Simulation summary

crystal & space group & method & result \\
\hline
Cu$_5$O$_{18}$Te$_3$Zn$_4$ & #15 & r2SCAN+U & mean Bader charge (Cu) 1.27 e; mean Bader charge (Zn) 1.38 e; mean Bader charge (Te) 3.41 e; mean Bader charge (O) -1.23 e \\
HfMnSb$_2$ & #164 & r2SCAN & mean Bader charge (Hf) 1.51 e; mean Bader charge (Mn) 0.72 e; mean Bader charge (Sb) -1.12 e \\
LaCrZr2N4 & Cmcm & r2SCAN & mean Bader charge (La) 1.72 e; mean Bader charge (Cr) 1.24 e; mean Bader charge (Zr) 2.08 e; mean Bader charge (N) -1.78 e \\
As$_4$S$_{15}$Sr$_9$ & #160 & r2SCAN+rVV10 & mean Bader charge (Sr) 1.54 e; mean Bader charge (As) 0.81 e; mean Bader charge (S) -1.14 e \\
S$_8$Sb$_3$Te$_2$ & #12 & r2SCAN+rVV10 & mean Bader charge (Sb) 1.25 e; mean Bader charge (Te) 1.06 e; mean Bader charge (S) -0.73 e \\
Ag$_5$Au$_2$Pd$_2$ & #2 & r2SCAN & mean Bader charge (Pd) -0.09 e; mean Bader charge (Ag) 0.13 e; mean Bader charge (Au) -0.24 e \\
niobium triselenide & #11 & r2SCAN+rVV10 & mean Bader charge (Nb) 1.67 e; mean Bader charge (Se) -0.56 e \\
Cu$_4$Ti$_2$Zn$_3$ & #164 & r2SCAN & mean Bader charge (Ti) 1.36 e; mean Bader charge (Cu) -0.59 e; mean Bader charge (Zn) -0.12 e \\